Simulation summary

ZnMg₂O₃ (P3̄m1, trigonal), (0001) biaxial strain, ε = +2% by r²SCAN => lowest optical phonon frequency at Γ (imaginary shown as negative) 119.7 cm⁻¹, ε∞ (isotropic average) 3.252, long-wavelength refractive index n∞ averaged over polarisation directions 1.803, linear birefringence (e-ray index minus o-ray index) -0.007
TiSiO4 (F-43m), +1.2% shear strain between [110] and [001] by rigid-ion Morse (force field) => lowest optical phonon frequency at Γ (imaginary shown as negative) 71.60 cm⁻¹